{"compound": "xifengite (Fe5Si3)", "system": "(11-22) surface plane", "method": "DFT (r2SCAN)", "surface energy [J/m2]": 1.9}